At the r²SCAN level, a neutral indium vacancy in CuHg2InSe4 (Cm) (32-atom cell, from the pure elements) shows a formation energy of 2.9 eV.
At the rev-vdW-DF2 level, a neutral gallium-on-osmium antisite defect in OsGa2 (Fddd) (36-atom cell, Ga-rich) (remark: doubtful: it includes the strain energy of another functional's geometry) shows a formation energy of 2.9 eV.